## Yb5Re2O12 (C2/m)
HSE06 results
calculated least direct gap: 0.44 eV